Calculated properties

At the SOGGA level, an Au substitutional on Li (Au_Li) in Sn₄IrLi (Fmmm) (1/4 substitution) shows a DOS within ~0.4 eV of EF of 0.277 states/eV per atom. According to LDA, SnScTe (P4/nmm) has a DOS within ~0.2 eV of EF of 0.496 states/eV per atom, a Hill-averaged shear modulus GH of 42.75 GPa, a Hill-averaged Young's modulus of 107.3 GPa, a C11 of 136.2 GPa, a C12 of 64.79 GPa and a C13 of 33.81 GPa. According to HISS, In₄Ni₃ (C2/m) has a calculated energy gap of 0.00 eV. At the r²SCAN+SOC level, a neutral C vacancy defect (Vac_C) (site 1 of 4) in Ta₄Zr₃C₇ (P1̄) (cell size N_atoms = 42) shows a DOS within ~0.4 eV of EF of 0.230 states/eV per atom. According to PET-MAD-S 1.6 (machine-learned potential), HgCu₂SiSe₂Te₂ (Fmm2) has a Hill-averaged shear modulus GH of 23.04 GPa, a Hill-averaged Young's modulus of 60.92 GPa, a highest zone-center phonon frequency of the computed cell of 369.4 cm⁻¹, a Hill-averaged Poisson ratio of 0.322, a longitudinal acoustic velocity (polycrystalline average) of 3.733 km s⁻¹ and a polycrystalline transverse sound velocity of 1.912 km s⁻¹. According to OFR2, a P substitutional on N (P_N) (site 2 of 2) in Ta₅CN₄ (P6̄m2) (1/16 substitution) (remark: doubtful: it includes the strain energy of another functional's geometry) has a substitution energy E_sub of 3.15 eV. At the HSE06 level, the (100) surface of Nb6Mo (C2/m) (15.3 Å film) shows a DOS within ~0.2 eV of EF of 0.947 states/eV per atom. At the PBEsol level, Li2AlGaTe4 (I-4) shows a mh* (harmonic average over directions) of 0.378 m₀, a Hill-averaged shear modulus GH of 12.33 GPa, a Hill-averaged Young's modulus of 32.50 GPa, a highest zone-center phonon frequency of the computed cell of 323.7 cm⁻¹, a ΔH_mix relative to LiGaTe₂ (I4̄2d) and LiAlTe₂ (I4̄2d) of 0.737 meV/atom and a Hill-averaged Poisson ratio of 0.318. According to PBEsol, BiNi₂LaAs (P4/nmm) has a frequency of the lowest Γ-point optical mode (negative values denote imaginary frequencies) of -30.09 cm⁻¹. According to vdW-DF3-opt2, a Li substitutional on Mg (Li_Mg) (next to 1 Au, 8 Mg and 3 Pt) in Au₂Pt₂Mg₇ (Imm2) (with 7.14% lithium) has a DOS within ~0.4 eV of EF of 0.337 states/eV per atom. According to r²SCAN+SOC, Sn₂Pd₉Pt (P4/mmm) has a DOS within ~0.4 eV of EF of 0.800 states/eV per atom. At the r2SCAN level, an Ag substitutional on Al (Ag_Al) in magnesium aluminate (I4₁/amd) (1/8 substitution) shows a substitution energy E_sub of 9.37 eV. According to PBEsol, Co substituting for Al in YAlO3 (Pnma) (1 in 8) (remark: doubtful: two programs disagree under PBEsol) has a cell spin magnetic moment of 4 μB and a highest spin moment of any atom of 2.884 μB. At the HSE06 level, AgPd₃La₄ (Pmm2) shows a DOS within ~0.4 eV of EF of 0.685 states/eV per atom. According to r2SCAN, Au3Sn2Sb2 (C2/m) has a cell volume per atom of 24.4 Å³ per atom. At the r2SCAN level, the (110) surface of Sr3Au2Sn (P4/mmm) (10.7 Å film) shows a surface energy of 0.57 J m⁻².